Formula	Symmetry	Functional	Result
AlCuLa	Pnma, orthorhombic	r2SCAN meta-GGA	partial DOS of La 5d states at EF per eV and La atom 0.79; partial DOS of La 4f states at EF per eV and La atom 0.11; partial DOS of Cu 3d states at EF per eV and Cu atom 0.12; partial DOS of Al 3p states at EF per eV and Al atom 0.66
Zn3BaFr2F12	R-3m, rhombohedral	r2SCAN meta-GGA	density of states at the Fermi level with spin-orbit coupling 0.25 per eV per atom